compound & space group & functional & remark & result & experiment \\
\hline
Cr2O3 & P6322 & r2SCAN+U & - & largest atomic magnetic moment 2.43 μ_B; saturation magnetisation μ_0M_s 0.00 T; FM stabilisation energy against the most favourable competing order -88 meV per magnetic atom & Cr2O3 (corundum, R-3c): ordered moment 2.76 μB (for Cr) \\
zirconium niobium oxide (ZrNb$_2$O$_5$) & R-3, No. 148 & r2SCAN+rVV10 & the magnetic order is undecided & largest atomic magnetic moment 0.14 μ_B; saturation magnetisation μ_0M_s 0.02 T & - \\
copper cobalt oxide (Cu$_2$Co$_3$O$_4$) & P2, No. 3 & r2SCAN+U & - & largest atomic magnetic moment 2.45 μ_B; saturation magnetisation μ_0M_s 0.00 T; FM stabilisation energy against the most favourable competing order -43 meV per magnetic atom & - \\
monoclinic lutetium nickelate & - & r2SCAN+U & - & largest atomic magnetic moment 1.49 μ_B; saturation magnetisation μ_0M_s 0.23 T; FM stabilisation energy against the most favourable competing order 24 meV per magnetic atom & ordered moment 0.7 μB (monoclinic P21/n, for Ni, smaller-moment Ni site, charge-ordered) \\